DFT results

Crystal	Space group	Case	Method	Result
CuF₆NaTi	P312, trigonal	-	HSE06 hybrid DFT	optical absorption threshold at 10 per micron 2.584 eV; reflectance at 589 nm 7.115 %; optical constant n at 589 nm 1.728; imaginary refractive index (589 nm) 0.000; optical constant n at 193 nm 1.625
Ir5Al	Cmmm	Fe substituting for Ir (site 1 of 3), 1 in 30	DFT-LDA	density of states N(E) averaged over approximately EF ± 0.4 eV 0.929 states/eV per atom; spin polarisation of the electronic states near the Fermi level -2.89 %; total spin moment per cell 2.098 μB; max. atomic spin moment ms 2.143 μB
hexagonal zirconium monoxide	-	potassium-for-zirconium substitution (K_Zr) (6-fold site), 1 in 18	HSE06 hybrid DFT	density of states N(E) averaged over approximately EF ± 0.4 eV 0.197 states/eV per atom
AgI₅Na₄	R3̄m, rhombohedral	potassium-for-sodium substitution (K_Na) (site 1 of 2), 1 in 16	RS-DDH	theoretical largest gap near EF 4.590 eV; theoretical energy gap between occupied and unoccupied states 4.590 eV